- Ba<sub>2</sub>Pd<sub>6</sub>BAs [No. 166]: DFT (r2SCAN) nearest neighbours (Pd–B) 2.12 Å, nearest neighbours (Pd–As) 2.62 Å, nearest neighbours (Ba–Pd) 3.19 Å
- francium rubidium ytterbium chloride (Fr<sub>2</sub>RbYbCl<sub>6</sub>) [No. 225]: hybrid DFT (HSE06) theoretical band gap 3.9 eV
- CaAu<sub>10</sub>Sn intermetallic [No. 47]: DFT (r2SCAN) resistivity times mean free path along worst axis 20.4 ×10⁻¹⁶ Ω m²
- Y<sub>6</sub>RhPt<sub>5</sub> intermetallic [No. 71]: DFT (r2SCAN) electrons per atom (filled shells, Y 4d) 2.0, band centre from the Fermi level (filled shells, Y 4d) -3.01 eV, electrons per atom (filled shells, Rh 4d) 8.5, band centre from the Fermi level (filled shells, Rh 4d) -2.28 eV, electrons per atom (filled shells, Pt 5d) 9.0, band centre from the Fermi level (filled shells, Pt 5d) -3.54 eV